Computed values

AlCuNi (Cm), (010)-oriented surface, 8.2 Å thick layer by r2SCAN -> density of states within about 0.2 eV of the Fermi energy 0.538 states/eV per atom
TiWC2 (R-3m), (10-10)-oriented surface, 3.5 Å thick layer by PBE -> density of states within about 0.2 eV of the Fermi energy 0.554 states/eV per atom
HfCoNiSi2 (I-4m2), (100) surface, 7.4 Å film by PBEsol (remark: doubtful: the average over energy may be far from the value at the Fermi level itself, and can even change the other way) -> density of states within about 0.2 eV of the Fermi energy 0.746 states/eV per atom
MnTa (Cmmm), (100)-oriented surface, 8.0 Å thick layer by PBE -> density of states within about 0.2 eV of the Fermi energy 0.761 states/eV per atom, spin polarisation of the electronic states near the Fermi level -0.59 %, largest single-site spin moment (m_max) 3.429 Bohr magnetons
face-centered cubic Pd by PBEsol -> density of states within about 0.2 eV of the Fermi energy 2.126 states/eV per atom, mean Fermi velocity ⟨vF⟩ 3.001 10⁵ m/s
FeNi, film with its surfaces parallel to the (110) planes, around 10 angstroms thick, outermost iron swapped out for ruthenium by PBEsol -> density of states within about 0.2 eV of the Fermi energy 1.190 states/eV per atom, spin polarisation of the electronic states near the Fermi level 5.75 %, largest single-site spin moment (m_max) 2.532 Bohr magnetons
HfTiSi4 (C2/m), (001) surface, 19.2 Å film by r2SCAN -> density of states within about 0.2 eV of the Fermi energy 0.260 states/eV per atom
Al2InSrSb (P3m1) by PBE -> density of states within about 0.2 eV of the Fermi energy 0.312 states/eV per atom